DFT results

r2SCAN run on ZrNiZn4 in Pmma finished: worst-axis resistivity scaling figure of merit ρ0 × λ = 22.1 ×10⁻¹⁶ Ω m²